DFT results

Calculations on orthorhombic Cu₂BaS₂ (0 0 1) in Pnma, orthorhombic (d_slab = 20.4 Å) with r2SCAN meta-GGA yield an average nearest-neighbor distance of 2.461 Å, a film thickness t from the outermost nuclear positions of 18.74 Å and a shortest interatomic distance of 2.211 Å.
Calculations on substitutional Gd on the Y site (Gd_Y) in perovskite TiYO₃ (1 in every 8 substituted) with HSE06 hybrid DFT yield a total spin moment m_s of the cell of 15 Bohr magnetons and a maximum local spin moment of 6.948 Bohr magnetons.
With HSE06 hybrid DFT, we obtain for monoclinic GaTl₂Cs₃O₆ in C2/m, monoclinic a computed electronic band gap of 2.42 eV.
Calculations on orthorhombic NiZrSi₂ (0 0 1) in Cmcm, orthorhombic (d_slab = 13.4 Å) with MACE-MPA-0 (machine-learned potential) yield a γ_surf of 1.54 J/m².
Calculations on YNbN2O in Ima2 with DFT (PBEsol) yield a mean atomic volume of 12.3 Å³ per atom.
Calculations on monoclinic Ge₅Si in P2₁, monoclinic with r2SCAN meta-GGA yield a lattice constant a of 5.897 Å, a b lattice parameter of 7.013 Å and a lattice constant c of 5.908 Å.
With r2SCAN meta-GGA, we obtain for substitutional Fe on the Ga site (Fe_Ga) (site 2 of 3) in monoclinic AlGa₃In₃As₇ in Cm, monoclinic (1 in every 9 substituted) a lattice constant a of 18.07 Å, a b lattice parameter of 4.139 Å, a lattice constant c of 10.12 Å, an average distance from the dopant site to its 4 nearest neighbors of 2.448 Å and a ΔV/V (per-atom volumes) of -0.117 %.
With r²SCAN+D3(BJ), we obtain for substitutional S on the Se site (S_Se) (site 5 of 5) in trigonal Pt₄SnSe₁₀ in P3̄m1, trigonal (10% S doping) a density of states N(E) averaged over approximately E_F ± 0.4 eV of 0.154 states/eV per atom.
With r²SCAN+D3(BJ), we obtain for monoclinic Mo₃TaSe₂S₄Te₂ in Cm, monoclinic a theoretical density of 6.699 g/cc, an average nearest-neighbor distance of 2.482 Å, a lattice constant a of 26.79 Å, a b lattice parameter of 3.291 Å, a lattice constant c of 5.749 Å and a lattice angle β of the conventional cell of 98.86 °.
With HSE06 hybrid DFT, we obtain for substitutional Ce on the Zr site (Ce_Zr) in cubic ZrBaO₃ in Pm3̄m, cubic (1 in every 7 substituted) a lattice constant a of 4.226 Å, an average distance from the dopant site to its 6 nearest neighbors of 2.199 Å and a ΔV/V (per-atom volumes) of 2.333 %.
With HISS, we obtain for monoclinic ordered LaFeSi₀.₇₅Ge₁.₂₅ in Cm, monoclinic a computed electronic band gap of 0.00 eV.
Calculations on Ru substituting for As (6-fold site) in As2Se3 in C2/m (1 in 12) with HSE06 hybrid DFT (remark: doubtful) yield a computed largest spacing between adjacent energy levels near the Fermi level of 0.700 eV, a computed E_gap (HOMO-LUMO) of 0.700 eV, a total spin moment m_s of the cell of 1 Bohr magnetons and a maximum local spin moment of 0.677 Bohr magnetons. In the lab, undoped As2Se3 (amorphous) shows an optical gap of 1.7 eV (optical absorption edge).
Calculations on substitutional Cd on the Bi site (Cd_Bi) (site 3 of 4) in triclinic Ta₂Bi₄O₁₁ in P1̄, triclinic (1 in every 8 substituted) with HSE06 hybrid DFT yield a computed largest spacing between adjacent energy levels near the Fermi level of 2.482 eV, a computed E_gap (HOMO-LUMO) of 0.930 eV, a total spin moment m_s of the cell of 1 Bohr magnetons and a maximum local spin moment of 0.176 Bohr magnetons.
Calculations on monoclinic TaLa₂KO₆ in C2/m, monoclinic with DD-RSH-CAM yield a computed largest spacing between adjacent energy levels near the Fermi level of 6.909 eV and a computed E_gap (HOMO-LUMO) of 6.909 eV.
Calculations on orthorhombic PtLaMg₂ (0 1 0) in Cmcm, orthorhombic (d_slab = 10.3 Å) with rev-vdW-DF2 (remark: doubtful: it includes the strain energy of another functional's geometry) yield a γ_surf of 0.98 J/m².
Calculations on a neutral In-on-Nb antisite (site 2 of 2) in Nb4NiInC2 in P-6m2 (32-atom cell, from the pure elements) with r2SCAN meta-GGA yield a formation enthalpy of 2.28 eV.